Calculated properties

With DFT-r2SCAN, we obtain for Zn$_{2}$Ni$_{8}$N$_{3}$ (Cmmm) a formation energy of -0.10 eV per atom.